First-principles data

crystal & space group & system & theory & remark & result \\
\hline
SnSi7 & P3m1 & neutral Si vacancy (site 6 of 7), 32-atom cell, Sn-rich & SevenNet-0 (machine-learned potential) & - & defect formation energy 0.35 eV \\
tantalum titanium carbide Ta$_{3}$TiC$_{4}$ & Pm$\bar{3}$m & Cl substitutional on C (next to 6 Ta), 1 in 16 & r2SCAN+SOC & - & density of states within about 0.4 eV of the Fermi level 0.289 states/eV per atom \\
CoZnOS (11$\bar{2}$0) surface & P3m1 & 6.9 Å film & GGA-PBEsol & - & largest spin moment on one atom 2.259 μB \\
MoS2 & - & sheet & GGA-PBE & - & calculated widest gap near the Fermi level 1.655 eV; calculated gap between filled and empty levels 1.655 eV \\
cobalt zirconium silicide Co$_{2}$ZrSi$_{2}$ & I4/mmm & Al substitutional on Si, 1 in 10 & GGA-PBEsol & - & substitution energy 1.36 eV \\
CdZnTe2 & R3m & (11-20) surface, 6.6 Å film & GGA-PBEsol & - & electron affinity 3.72 eV \\
ordered W$_{0.25}$Mo$_{0.75}$C & Imm2 & Ta substitutional on W, 1 in 4 & GGA-PBEsol & - & substitution energy -0.12 eV \\
Pt & - & neutral interstitial H atom, 27-atom cell, from the pure elements & r²SCAN & - & defect formation energy 0.71 eV \\
BiSbSe$_{3}$ & R3m & - & r2SCAN+D3(BJ) & doubtful: the gap is so narrow that the bands may be crossed or inverted & calculated smallest direct gap 0.143 eV \\
ordered Hf$_{0.75}$Zr$_{0.25}$O$_{2}$ & Pmm2 & N substitutional on O (site 2 of 6), 1 in 16 & GGA-PBEsol & - & calculated widest gap near the Fermi level 2.977 eV; calculated gap between filled and empty levels 0.210 eV \\
ordered ZrSTe$_{0.5}$Se$_{0.5}$ & - & freestanding sheet & revPBE & - & ionization potential 5.19 eV \\
AlBN$_{2}$ & P$\bar{4}$m2 & Pb substitutional on Al, 1 in 8 & DFT-LDA & - & net spin moment of the cell 0.999 μB; largest spin moment on one atom 0.132 μB \\
intermetallic CoFe (010) surface & P2$_{1}$/m & 4.0 Å film & MACE-MPA-0 (machine-learned potential) & - & surface energy 2.25 J/m² \\
Ta6CN2 & P312 & neutral Ta vacancy, 27-atom cell & GGA-PBEsol & - & density of states within about 0.4 eV of the Fermi level 0.376 states/eV per atom \\
ordered Cd$_{0.5}$Zn$_{0.5}$Al$_{1.5}$Ga$_{0.5}$O$_{4}$ & R3m & - & DFT-LDA & - & hole mass (harmonic mean over directions) 1.029 m_e; energy of mixing from CdZnGa4O8 and CdZnAl4O8 in the F-43m structure 4.008 meV/atom \\
WMoN2 & P3m1 & (11-20) surface, 7.0 Å film & r²SCAN & - & density of states within about 0.2 eV of the Fermi level 0.517 states/eV per atom \\
ordered Hf$_{0.5}$Ti$_{0.5}$SSe & Pm & neutral S-site vacancy (next to 2 Hf and 1 Ti), 24-atom cell, from the pure elements & r2SCAN+rVV10 & doubtful: it includes the strain energy of another functional's geometry & defect formation energy 3.54 eV \\
ZrPt2Se3Te3 & - & Sb substituting for Se (next to 2 Pt and 1 Zr) in a sheet, 16.7% Sb & DFT-LDA & doubtful & work function 4.95 eV \\
t-ZrO$_{2}$ (100) surface & - & 3.6 Å film & HSE06@PBE & - & ionization potential 7.29 eV \\
In$_{3}$NPAs (11$\bar{2}$0) surface & P3m1 & 4.0 Å film & GGA-PBEsol & - & surface energy 0.39 J/m² \\
intermetallic Zr$_{6}$CoAl$_{2}$ & P$\bar{6}$2m & - & GGA-PBEsol & - & density of states within about 0.4 eV of the Fermi level 1.039 states/eV per atom \\
Ru3Rh & Cmcm & (001) surface, 6.5 Å film & DFT-LDA & - & density of states within about 0.2 eV of the Fermi level 1.288 states/eV per atom \\
Mo$_{3}$SSe$_{4}$Te & Cm & freestanding sheet, 1 layer & PBE+D3(BJ) & doubtful & electron affinity 4.03 eV \\
ordered Ga$_{0.2}$Al$_{0.8}$P$_{0.6}$As$_{0.4}$ & Imm2 & - & GGA-PBE & - & lowest optical phonon at the zone centre (negative if imaginary) 81.89 cm⁻¹ \\